Calculated properties

| Crystal | Symmetry | Case | Theory | Remark | Result | expt. |
|---|---|---|---|---|---|---|
| Sr2LaTaSe6 | R-3 | - | DFT (PBEsol) | doubtful | mean electronic relative permittivity 10.93; long-wavelength refractive index (mean over directions) 3.307 | - |
| Ag1 F6 V1 | C2/m, no. 12 | under uniaxial strain of +2% in the [010] direction, other dimensions fixed | DFT (PBEsol) | doubtful | mean electronic relative permittivity 4.306; long-wavelength refractive index (mean over directions) 2.075 | - |
| Ca1 O1 | Pm-3m, no. 221 | - | DFT (r2SCAN) | - | mean electronic relative permittivity 4.131; long-wavelength refractive index (mean over directions) 2.033; birefringence (extraordinary less ordinary index) 0.000 | Ca1 O1 (Fm-3m): electronic permittivity 3.4 (square of refractive index), refractive index 1.838 (free lime in clinker) |
| Bi1 F8 Hg1 Sb1 | Cm, no. 8 | - | AK13 | - | mean electronic relative permittivity 2.778; long-wavelength refractive index (mean over directions) 1.667 | - |
| LiO | P-6m2 | - | DFT (r2SCAN) | - | mean electronic relative permittivity 2.739; long-wavelength refractive index (mean over directions) 1.655; birefringence (extraordinary less ordinary index) 0.291 | - |
| In1 Li3 Na2 O4 | C2, no. 5 | - | DFT (r2SCAN) | - | mean electronic relative permittivity 3.287; long-wavelength refractive index (mean over directions) 1.813 | - |
| Cs4 Pt2 S2 Se1 Te1 | Cm, no. 8 | P = 6 GPa | DFT (PBEsol) | doubtful | mean electronic relative permittivity 7.306; long-wavelength refractive index (mean over directions) 2.703 | - |
| LiHClBr | Cm | - | DFT (r2SCAN) | - | mean electronic relative permittivity 2.515; long-wavelength refractive index (mean over directions) 1.586 | - |
| Al1 As2 Ga3 P2 | Fmm2, no. 42 | - | DFT (PBEsol) | doubtful | mean electronic relative permittivity 11.10; long-wavelength refractive index (mean over directions) 3.331 | - |
| Cd2 Hg1 S6 Zn3 | P3m1, no. 156 | (10-10) in-plane biaxial strain of -1% | DFT (PBEsol) | doubtful | mean electronic relative permittivity 6.864; long-wavelength refractive index (mean over directions) 2.620 | - |
| Na4BeAs2 | R-3m | - | DFT (PBEsol) | doubtful | mean electronic relative permittivity 5.845; long-wavelength refractive index (mean over directions) 2.418 | - |
| In2SiGeO6 | P31m | - | r2SCAN+D3(BJ)-ATM | - | mean electronic relative permittivity 3.603; long-wavelength refractive index (mean over directions) 1.898; birefringence (extraordinary less ordinary index) 0.041 | - |